Calculated properties

PET-MAD-S 1.6 (machine-learned potential) predicts that hexagonal CaRh3SiGe in No. 187 (remark: without LO-TO splitting) has a highest zone-center phonon of 388 cm-1.
PET-OMAD-S (machine-learned potential) gives cubic MgCu2In in No. 225 a shear modulus (Hill average) of 31.28 GPa, a Young's modulus (Hill average) of 83.92 GPa, an elastic constant C11 of 100.8 GPa, an elastic constant C12 of 81.88 GPa, an elastic constant C44 of 65.55 GPa and a Poisson's ratio (Hill average) of 0.341.
DFT (LDA) predicts that tetragonal In2CdF4 in No. 139 (+3.6% biaxial strain in the (001) plane) has a lowest optical phonon at the zone centre (negative if imaginary) of 53.88 cm⁻¹.
DFT-r2SCAN gives LaAuMn2 in R3m (remark: not the ground state; without LO-TO splitting) a highest zone-center phonon of 216 cm-1.
HSE06+D3(BJ) gives monoclinic MgSnO3 in No. 11 (+1.5% biaxial strain in the (001) plane) a lowest optical phonon at the zone centre (negative if imaginary) of 91.05 cm⁻¹.
DFT-r2SCAN predicts that orthorhombic V5Os in No. 65 has a lowest optical phonon at the zone centre (negative if imaginary) of 188.8 cm⁻¹.
DFT-HSE06 gives Zn5S4Se in R3m a volume of 21 Å³/atom.
DFT-HSE06 gives Ge6S2Se3Te in C2/m a computed band gap of 0.0 eV.
r2SCAN0 gives orthorhombic Mg2Cd2Se3S in No. 25 a computed band gap of 2.4 eV.
SevenNet-0 (machine-learned potential) gives monoclinic Ba3Sr3As2PBr3 in No. 8 a volume of 35 Å³/atom.
DFT-r2SCAN predicts that monoclinic NaZn2AlSe3S in No. 8 has a computed band gap of 2.3 eV.
DFT-r2SCAN gives trigonal FrRbAg2Te2 in No. 164 (+1.12% shear strain between [11-20] and [1-100]) (remark: without LO-TO splitting) a highest zone-center phonon of 128 cm-1.
DFT-r2SCAN predicts that BeMgSnSiP4 in I-4 has an electron effective mass of 0.31 m_e.
DFT-PBEsol gives RbMg4SbBi2 in P4/mmm (on the lattice of CsMg4SbBi2) (remark: without LO-TO splitting) a highest zone-center phonon of 260 cm-1.
DFT-PBEsol predicts that monoclinic SnPtS2Se2 in No. 5 has a volume of 24 Å³/atom.
rev-vdW-DF2 gives rhombohedral La2PtSe in No. 166 a density of states within about 0.2 eV of the Fermi level of 0.672 states/eV per atom, a mean Fermi velocity of 2.875 10⁵ m/s, a shear modulus (Hill average) of 27.99 GPa, a Young's modulus (Hill average) of 73.91 GPa, an elastic constant C11 of 104.3 GPa and an elastic constant C12 of 42.48 GPa.